At the r2SCAN+rVV10 with HSE06 band edges level, a substitutional O impurity at the Se site ($\mathrm{O_{Se}}$) in LaSe$_{2}$ (P2$_{1}$/c) (4e site at (0.13, 0.74, 0.13), most favorable growth conditions for the defect) shows a formation energy at the VBM for charge state 0 of 1.68 eV.
According to r2SCAN+rVV10, Ta$_{2}$PdTe$_{7}$ (C2/m) has a N(E$_{F}$) including spin-orbit coupling of 0.15 per eV per atom.